Computed values

[GGA-PBEsol] Cu₄FeLa₄BaO₁₃ in P4/m, neutral oxygen monovacancy (next to 2 Fe), cell size N_atoms = 46 (remark: doubtful): net spin moment of the cell = 7.258 μB
[GGA-PBEsol] AlFe₂(1 0 0) in I4/mmm, 5.7 Å thick film: work function = 3.97 eV
[r²SCAN] Cr4SnSe8 in F-43m, neutral Cr vacancy, 26-atom cell, from the pure elements: formation energy = 3.41 eV
[HSE] ScLiC₂O₆ in R3̄, neutral oxygen monovacancy, 30-atom cell, μi = μi(pure element): formation energy = 4.77 eV
[r²SCAN] PdIrSi₂ in Pmc2₁: lattice constant a = 3.484 Å, lattice constant b = 6.100 Å, lattice constant c = 5.463 Å, density = 10.15 g/cm³, mean distance to the nearest neighbour = 2.410 Å, shortest distance between two atoms = 2.398 Å
[r²SCAN] RbCsTe₃ in Cmc2₁: calculated band gap = 0.83 eV
[PET-OMat-S (machine-learned potential)] Zn₂Mg₂HgSeTe₄ in Cm: bulk modulus = 38 GPa
[DFT-LDA] K3OBr in P4/mbm, (100) surface, 14.5 Å film: ionization energy = 2.05 eV
[r2SCAN+SOC] Ir3CuZn4 in I4/mmm, (100) surface, 10.5 Å film: density of states within about 0.2 eV of the Fermi level = 0.451 states/eV per atom
[GAM] La3CoGa3Sn2 in P-62m, (10-10) surface, 19.2 Å film (remark: doubtful: it includes the strain energy of another functional's geometry): surface energy = 0.63 J/m2
[r2SCAN+D3(BJ)] CoN₂O₂I in Pnma, neutral nitrogen monovacancy (site 1 of 2), cell size N_atoms = 48: mean outward shift of the defect site's first shell of neighbours = -1.268 Å, largest shift of a host atom = 1.334 Å
[r2SCAN+D3(BJ)] NbW2Mo2S10 in Cm: formation energy = -1.08 eV/atom
[r2SCAN+D3(BJ)-ATM] AlScLa₂O₆ in P2₁/c, substitutional strontium on the scandium site, 1 of 4 replaced: calculated widest gap near the Fermi level = 4.652 eV, calculated gap between filled and empty levels = 0.000 eV
[r²SCAN] PtRh₃Te₈ in C2/m: lattice constant a = 10.92 Å, lattice constant b = 7.959 Å, lattice constant c = 8.779 Å
[r²SCAN] AlPtCoMn(1 1 0) in F4̄3m, 4.2 Å thick film: mean distance to the nearest neighbour = 2.538 Å, distance between the film's outermost nuclei = 2.474 Å, shortest distance between two atoms = 2.519 Å
[vdW-DF-cx] NiScSi₃ in Cmmm (remark: doubtful: it includes the strain energy of another functional's geometry): formation energy = -0.66 eV/atom
[HSE] Au₂TlKTe₂(112̄0) in P3̄m1, 4.7 Å thick film (remark: doubtful: it includes the strain energy of another functional's geometry): surface energy = 0.15 J/m2
[PET-OMat-S+D3(BJ) (machine-learned potential)] Zn₂Cd₃Se₂Te₃ in Cm, substitutional indium on the cadmium site (next to 4 Se), 1 of 9 replaced: substitution energy = 0.61 eV
[r²SCAN] CaLa₂CBi in P4/mmm, neutral carbon monovacancy, cell size N_atoms = 30: mean outward shift of the defect site's first shell of neighbours = 0.085 Å, largest shift of a host atom = 0.100 Å
[GW (G0W0@r2SCAN)] GaCdSbTe in R3m: calculated widest gap near the Fermi level = 0.537 eV, calculated gap between filled and empty levels = 0.537 eV
[r2SCAN+rVV10] AlNb₁₂Si₅C₆ in P6̄2m (remark: doubtful: the average over energy may be far from the value at the Fermi level itself, and can even change the other way): density of states within about 0.4 eV of the Fermi level = 0.355 states/eV per atom
[r2SCAN+rVV10] Zn₂Ni₆C in Fm3̄m: formation energy = -0.18 eV/atom
[PBEsol+DMFT] Bi₂Ti₆P(101̄0) in P6̄2m, 12.5 Å thick film: largest lasting moment of a d shell in the paramagnet = 0.461 μB, largest instantaneous moment of a d shell = 1.726 μB, mass enhancement of the quasiparticles = 1.334
[MACE-MPA-0 (machine-learned potential)] Sc₂MgO in R3m: bulk modulus = 81 GPa